Calculated properties

| Formula | Space group | Theory | Density ρ [g/cm^3] | E_hull (compound itself excluded from the hull) [meV/atom] | Cohesion energy [eV/atom] | expt. |
|---|---|---|---|---|---|---|
| Hg3BeTe4 | I-42m, No. 121 | r2SCAN+rVV10 | 7.50 | 14 | 2.24 | - |
| K2AsS3 | P21/c, No. 14 | r²SCAN | 2.28 | 92 | 3.10 | - |
| NaBC | P63/mmc, No. 194 | r²SCAN | 2.68 | 24 | 5.08 | - |
| divanadium pentoxide | P4/n, No. 85 | r²SCAN | 3.41 | -67 | 5.84 | V2O5 (Pmmn): density 3.357 g/cm³, cohesive energy 5.68 eV per atom (atomization enthalpy at 298 K, from measured heats, thermochemical cycle) |